Computed values

Within ωB97M-V//r2SCAN+rVV10, the reaction Zn(en)* + 2 F* → Zn vacancy + ZnF2(en)(g) (en = ethylenediamine) at a top Zn atom (originally bonded to 4 F and 1 O) on fluorinated wurtzite ZnO(10-10) with 11.9 F/nm² (1.34 nm² cell) (remark: not checked against measurements; the surface is metastable, as it has a lower form) is found to have a desorption energy of the etch product of 3.14 eV. Within LAK on r2SCAN geometries, an In atom (bonded to 5 O at 2.06 to 2.22 Å) in amorphous 3:1:2 indium-gallium-zinc oxide (defect-free, quenched sample 3) (remark: such values missed their lab check, which had only other elements; a learned potential made the glass) is found to have a quadrupole coupling C_Q of ¹¹⁵In of 198 MHz. an O vacancy near the interface of amorphous HfO2 on monolayer WSe2 (2.0 Å into the amorphous HfO2 from interface 1) was studied in HISS (remark: one site in one model; shallow levels aren't counted; the defect moves or rebonds away from this site; includes a wider rearrangement of the stack; a lower structure may be missing), where its stable charge across the gap of monolayer WSe2 equals 2 e. Within r2SCAN, an O atom (bonded to 1 In, 1 Ga and 1 Zn; 3.72 Å from the defect) at an O vacancy (charge +2; the missing O was bonded to 2 In and 2 Zn; nearest metals Zn at 1.8 Å, Zn at 2.1 Å, In at 2.3 Å, In at 2.7 Å and Ga at 3.3 Å) in amorphous In-Ga-Zn oxide (In:Ga:Zn = 2:1:1) (remark: such values missed their lab check; a learned potential made the glass; includes a lasting rearrangement of the glass) is found to have a quadrupole coupling C_Q of ¹⁷O of 5.06 MHz and a field-gradient asymmetry η of 0.48. Within DD-r2SCAN, an O vacancy in monoclinic HfO2 (on the O site with 4 Hf neighbours at a mean 2.20 Å, net spin 1 μB at charge -1 and 2 μB at charge -2) (remark: the spin is unsure; such values missed their lab check) is found to have a vertical photoionization energy (electron release from charge -2) of 1.20 eV. Within r2SCAN + transition-state theory with a kT/h prefactor, a threefold-coordinated Si atom (O_3≡Si•) near the interface of SiO2 on polar 4H-SiC faces (4.6 Å into the amorphous SiO2 from interface 1, the Si face, (0001), of 4H-SiC against SiO2, total charge 0, reaction: Si-H → bare Si + H on a nearby anion) (remark: one path at one site in one model; the same calculation in HSE06 missed its lab check) is found to have a log10 of the zero-point-corrected forward rate per second (at 125 °C) of -32.2, a log10 of the zero-point-corrected forward rate per second (at 400 °C) of -13.5, a log10 of the zero-point-corrected reverse rate per second (at 125 °C) of -1.1 and a log10 of the zero-point-corrected reverse rate per second (at 400 °C) of 4.9. Within LAK on r2SCAN geometries, an O atom (bonded to 4 Zn; 3.39 Å from the defect) at interstitial H (charge +1; as a hydroxyl; nearest metals Ga at 2.3 Å, Zn at 2.4 Å, Zn at 2.5 Å, Zn at 2.6 Å and In at 3.1 Å) in amorphous 1:1:2 indium-gallium-zinc oxide (remark: such values missed their lab check; a learned potential made the glass; the sign means little, as η is near 1) is found to have a quadrupole coupling C_Q of ¹⁷O of 2.28 MHz. Oxygen trapped by the niobium vacancy in Al3 Nb1 (space group I4/mmm, no. 139) (O next to 4 Al) was studied in r2SCAN+rVV10 on rescaled r2SCAN geometries (remark: not checked against measurements), where its binding energy of interstitial O to the vacancy (positive if they attract, without zero-point energy) equals 1.97 eV and its binding energy of interstitial O to the vacancy (positive if they attract, with zero-point energy from r2SCAN) equals 1.97 eV.